When tetragonal MnNi2Sb2V (I-42d, #122) (transition: Curie) is calculated with PBE force theorem, mean field, the T_C (MFA, magnetic force theorem) is 606 K. We ran PBE force theorem, mean field on cubic FeNiO6Sr2 (Fm-3m, #225) (transition: Curie) and found that its T_C (MFA, magnetic force theorem) is 332 K.